First-principles data

orthorhombic LaAuTe₂ in Pnnm
functional: GGA-PBEsol
cell volume per atom: 32.9 Å^3/atom